Simulation summary

Within DFT-PBEsol, the (010) surface of SnSi5 (Imm2) (11.9 Å film, hydrogen-capped) is found to have a γ (relative to bulk and molecular H₂) of 0.186 J m⁻².
Within DFT-r2SCAN, the (010) facet of SnSi₂ (Imm2) (slab thickness 12.3 Å, H-passivated) (remark: doubtful: it includes the strain energy of another functional's geometry) is found to have a γ (relative to bulk and molecular H₂) of 0.312 J m⁻².
Within PBE+D3(BJ), the (110) facet of 3C-SiC (slab thickness 9.3 Å, H-passivated) is found to have a γ (relative to bulk and molecular H₂) of 0.196 J m⁻².
Within DFT-PBEsol, the (001) facet of Ge₂Si (C2/c) (slab thickness 9.7 Å, H-passivated) is found to have a γ (relative to bulk and molecular H₂) of 0.246 J m⁻².
The (010) facet of SnSi₂Ge₃ (Imm2) (slab thickness 6.1 Å, H-passivated) was studied in SevenNet-0 (machine-learned potential), where its γ (relative to bulk and molecular H₂) equals 0.062 J m⁻².
The (111) facet of Ge (slab thickness 9.8 Å, H-passivated) was studied in MACE-MPA-0 (machine-learned potential), where its γ (relative to bulk and molecular H₂) equals 0.290 J m⁻².
The (100) surface of SiGe (Iba2) (6.8 Å film, hydrogen-capped) was studied in DFT-PBE (remark: doubtful: it includes the strain energy of another functional's geometry), where its γ (relative to bulk and molecular H₂) equals 0.200 J m⁻².
Within DFT (LDA), the (112̄0) facet of R8 Si (slab thickness 7.0 Å, H-passivated) (remark: doubtful: it includes the strain energy of another functional's geometry) is found to have a γ (relative to bulk and molecular H₂) of -0.032 J m⁻².
Within DFT-PBE, the (100) facet of Ge₅Si (Imm2) (slab thickness 6.0 Å, H-passivated) (remark: doubtful: it includes the strain energy of another functional's geometry) is found to have a γ (relative to bulk and molecular H₂) of 0.320 J m⁻².
The (10-10) surface of SnSi3 (P-3m1) (14.0 Å film, hydrogen-capped) was studied in revTPSS (remark: doubtful: it includes the strain energy of another functional's geometry), where its γ (relative to bulk and molecular H₂) equals 0.043 J m⁻².
The (0001) facet of lonsdaleite (C) (slab thickness 10.4 Å, H-passivated) was studied in PET-OMat-S (machine-learned potential), where its γ (relative to bulk and molecular H₂) equals -1.131 J m⁻².
Within DFT-PBE, the (112̄0) facet of GeSi₂ (P3m1) (slab thickness 3.9 Å, H-passivated) is found to have a γ (relative to bulk and molecular H₂) of 0.179 J m⁻².
Within DFT-PBEsol, the (112̄0) facet of Sn₂GeSi (R3m) (slab thickness 8.6 Å, H-passivated) is found to have a γ (relative to bulk and molecular H₂) of 0.367 J m⁻².
The (111) facet of α-Sn (Fd3̄m) (slab thickness 7.6 Å, H-passivated) was studied in PET-OMat-S (machine-learned potential), where its γ (relative to bulk and molecular H₂) equals 0.338 J m⁻².
The (112̄0) facet of Sn₂SiGe₃ (P3m1) (slab thickness 6.4 Å, H-passivated) was studied in WC (remark: doubtful: it includes the strain energy of another functional's geometry), where its γ (relative to bulk and molecular H₂) equals 0.207 J m⁻².
Within DFT (LDA), the (010) facet of Si₃Ge (Imm2) (slab thickness 19.3 Å, H-passivated) (remark: doubtful: it includes the strain energy of another functional's geometry) is found to have a γ (relative to bulk and molecular H₂) of 0.102 J m⁻².
Within DFT-r2SCAN, the (001) facet of SnGe₃ (C2/m) (slab thickness 7.2 Å, H-passivated) (remark: doubtful: it includes the strain energy of another functional's geometry) is found to have a γ (relative to bulk and molecular H₂) of 0.684 J m⁻².
Within DFT-PBEsol, the (110) facet of zinc-blende SnGe (slab thickness 8.6 Å, H-passivated) is found to have a γ (relative to bulk and molecular H₂) of 0.435 J m⁻².
Within DFT-PBEsol, the (010) facet of SnGeSi₄ (Imm2) (slab thickness 6.0 Å, H-passivated) is found to have a γ (relative to bulk and molecular H₂) of 0.183 J m⁻².
The (100) facet of GeSi₅ (Imm2) (slab thickness 3.9 Å, H-passivated) was studied in SCAN (remark: doubtful: it includes the strain energy of another functional's geometry), where its γ (relative to bulk and molecular H₂) equals 0.147 J m⁻².
The (110) facet of SnSiGe₂ (I4̄2d) (slab thickness 8.4 Å, H-passivated) was studied in DFT-PBE, where its γ (relative to bulk and molecular H₂) equals 0.338 J m⁻².